DFT results

LiBa₂AlS₄ (100) (P2₁/m), 13.7 Å film by DFT-HSE06 -> surface energy γ 0.60 J/m2
Y₄Zn₃Sn (101̄0) (R3̄m), 7.3 Å film by WC (remark: doubtful: it includes the strain energy of another functional's geometry) -> surface energy γ 1.44 J/m2
FrLiMgTe₂ (100) (I4̄m2), 11.5 Å film by DFT-r2SCAN -> surface energy γ 0.44 J/m2
Mn₃Sb₂ (101̄1) (R3̄m), 13.4 Å film by DFT-PBEsol (remark: doubtful) -> surface energy γ 0.93 J/m2
Ti₂Ni₃Cu₃ (101̄0) (R32), 9.8 Å film by DFT-HSE06 (remark: doubtful: it includes the strain energy of another functional's geometry) -> surface energy γ 2.16 J/m2
V4MoIr5 (P4/mmm), (110) surface, 5.8 Å film by DFT-HSE06 (remark: doubtful: it includes the strain energy of another functional's geometry) -> surface energy γ 3.39 J/m2
Hf₅Mn₄Ga (110) (P4/mmm), 6.7 Å film by DFT-HSE06 (remark: doubtful: it includes the strain energy of another functional's geometry) -> surface energy γ 1.28 J/m2
Ca₃Zn₂Ge₄ (010) (C2/m), 4.2 Å film by DFT-HSE06 (remark: doubtful: it includes the strain energy of another functional's geometry) -> surface energy γ 0.90 J/m2